Simulation summary

The etch step (*CH2)SiF(CH3)2 + HF(g) + NH3(g) → *CH3 + NH3(g) + SiF2(CH3)2(g) (HF breaking the last Si-C back bond, with NH3 as the proton's relay) on α-cristobalite SiO2(101) slab terminated by 4.9 single Si–OH groups per nm² of surface (1.63 nm² cell) was studied in HSE06-D3(BJ)//r²SCAN+rVV10 (remark: not checked against measurements; a proton is already shared or passed in the adsorbed state), where its total adsorption energy of the two co-adsorbed reactants (negative for exothermic adsorption) equals -1.51 eV.